First-principles data

DFT (PBE) gives NiSc2Ge (#11) an E_f of -0.7 eV/atom.
r²SCAN+rVV10 predicts that HTT CuLa2O4 has an E_f of -2.9 eV/atom.
r2SCAN meta-GGA predicts that Au4LiCs3 (#59) has an E_f of -0.3 eV/atom.
r2SCAN meta-GGA gives Sn8Mg15Pm (#216) an E_f of -0.3 eV/atom.
DFT (PBE) predicts that TaYbBa2O6 (#225) has an E_f of -3.0 eV/atom.
r2SCAN meta-GGA gives Gd2GaAl3 (R-3m) an E_f of -0.6 eV/atom.
optB86b-vdW predicts that I-WCu2Se4 has an E_f of -0.3 eV/atom.
r2SCAN meta-GGA predicts that Re4Ti3Si2 (#174) has an E_f of -0.4 eV/atom.